compound & space group & theory & net magnetic moment [μB per atom] \\
\hline
Be$_2$MgP$_2$ & P-3m1, No. 164 & r²SCAN & 0.0 \\